Simulation summary

formula  case  functional  remark  stable charge state at the a-In₂O₃ VBM [e]
an O vacancy with added S near the interface of amorphous HfO2 on amorphous In2O3  2.0 Å into the amorphous HfO2 from interface 1  TASK  one site in one model; shallow levels aren't counted; includes a wider rearrangement of the stack; a more oxidized form may be more stable  6